Simulation summary

| Compound | Space group | Theory | Result |
|---|---|---|---|
| C4Ta3V | Pm-3m, no. 221 | HISS | electronic DOS in a window of about ±0.4 eV centered on the Fermi energy 0.334 states/eV per atom; Γ-point frequency of the computational cell's topmost phonon branch 692.6 cm^-1; mixing enthalpy with respect to Fm-3m TaC and Fm-3m VC 52.92 meV atom⁻¹ |
| Fr2Li2ZnCuPo4 | C222 | r²SCAN | electronic DOS in a window of about ±0.4 eV centered on the Fermi energy 0.464 states/eV per atom; Γ-point frequency of the computational cell's topmost phonon branch 314.8 cm^-1; mixing enthalpy with respect to I-4m2 FrLiZnPo2 and I-4m2 FrLiCuPo2 11.97 meV atom⁻¹ |
| Au2GaMg2 | C2/m, no. 12 | GGA-PBEsol | electronic DOS in a window of about ±0.4 eV centered on the Fermi energy 0.284 states/eV per atom; Γ-point frequency of the computational cell's topmost phonon branch 277.6 cm^-1 |
| Cu3IrMg2 | R-3m, no. 166 | GGA-PBEsol | electronic DOS in a window of about ±0.4 eV centered on the Fermi energy 0.443 states/eV per atom |
| rutile vanadium dioxide | - | PBEsol+SOC | electronic DOS in a window of about ±0.4 eV centered on the Fermi energy 0.564 states/eV per atom; maximum local spin moment 1.021 μB; magnitude of the largest atomic orbital magnetic moment 0.022 μB |
| Ag3Al2SnSr6 | C2, no. 5 | r²SCAN+D3(BJ)-ATM | electronic DOS in a window of about ±0.4 eV centered on the Fermi energy 0.718 states/eV per atom; mixing enthalpy with respect to Amm2 Sr2AgAl and Amm2 Sr2AgSn -0.363 meV atom⁻¹ |
| La4SSe2Sn | I4/mmm, no. 139 | r²SCAN | electronic DOS in a window of about ±0.4 eV centered on the Fermi energy 0.452 states/eV per atom; Γ-point frequency of the computational cell's topmost phonon branch 227.6 cm^-1; mixing enthalpy with respect to I4/mmm La4SnSe3 and I4/mmm La4SnS3 1.092 meV atom⁻¹ |
| Ti4Ru | R-3m | rev-vdW-DF2 | electronic DOS in a window of about ±0.4 eV centered on the Fermi energy 1.095 states/eV per atom |